Compound, Space group, System, Theory, Remark, Conduction-band effective mass [m_0]
CsSrCO3F, P-6m2, -2% biaxial strain parallel to (11-20), r2SCAN, -, 0.53
TiWO5, C2/c, -, HSE06, -, 0.66
ordered SnTe0.25S1.75, P3m1, "+3% (0001) biaxial strain, out-of-plane dimension fixed", HSE06+D3(BJ), -, 0.48
Sr2CaZr3O9, Pm, -, r2SCAN+D3(BJ), -, 0.76
ZrGeO4, I41/amd, -, HSE06, -, 0.61
Hf2Ag2ZnF14, C2/m, -, PBEsol, doubtful: the gap is so narrow that the bands may be inverted, 1.47
TiAsO4F, C2/m, lattice fixed to that of HfAsO4F, PBEsol, doubtful, 3.72
Ga2S2Te, I41md, "+1% uniaxial strain along [100], other dimensions held", LAK, doubtful, 0.45